First-principles data

When Al5Ru in #140 (keeping the CoAl5 lattice) is calculated with r²SCAN+rVV10, the DOS near EF (about ±0.4 eV) is 0.385 states/eV per atom.
We ran HSE06 on Nb2Ta4V in #65 (remark: doubtful: the k-mesh, or the interpolation on it, may be too coarse) and found that its DOS near EF (about ±0.4 eV) is 0.645 states/eV per atom.
When CaIn2Si2 in #12 is calculated with rev-vdW-DF2, the DOS near EF (about ±0.4 eV) is 0.176 states/eV per atom.
When Si4Ge2SnC in Cm is calculated with HSE06, the DOS near EF (about ±0.4 eV) is 0.108 states/eV per atom and the alloy formation enthalpy from the Cm parent compounds Si2GeSn and Si2GeC is 171.3 meV per atom.
When Mo3Nb in #123 is calculated with TM, the DOS near EF (about ±0.4 eV) is 0.538 states/eV per atom.
When Rh2TaV in #123 is calculated with LDA, the DOS near EF (about ±0.4 eV) is 1.006 states/eV per atom.
When Nb8Ni3Ru in #12 (-3% equibiaxial strain in (001)) is calculated with HSE06, the DOS near EF (about ±0.4 eV) is 0.740 states/eV per atom, the strain energy per atom is 24.96 meV per atom and the half-trace of the in-plane stress tensor (compression negative) is -8.406 GPa.
We ran PBEsol+SOC on FeNi2Te3 in #167 and found that its DOS near EF (about ±0.4 eV) is 0.977 states/eV per atom, its largest atomic spin magnetic moment is 2.307 μB and its maximum absolute m_orb over all atomic sites is 0.127 μB.